Compound; System; Method; Remark; Shortest Si-Co bond distance [angstrom]; Longest Si–Co bond [angstrom]; Lower end of the Si–Si bond-length range [angstrom]; max. Si-Si bond distance [angstrom]; d(Si–N_ads) [angstrom]; d(Si–Sn_ads) [angstrom]
adsorbate-free (111) surface of CoSi2 with Si/Co/Si as its top three atomic layers; "surface Si atom (bonded to 3 Co and 2 Si, and to N and Sn of the adsorbate; 0.1 Å above the adsorbate-free surface's top heavy atom) beside intact adsorbed Sn(NMe2)4, at a coverage of 0.91/nm²"; r2SCAN+rVV10; "partly dissociated, with a bond stretched by over 18%; at best metastable, as a reacted form is lower"; 2.25; 2.33; 2.51; 2.58; 1.86; 2.88